First-principles data

Within HSE06, Hf6O11S (P21/c) is found to have a calculated energy band gap of 3.3 eV.